First-principles data

crystal & space group & theory & magnetization M [μB per atom] \\
\hline
MgFeBO4 & Pnma & PBE+U & 0.0 \\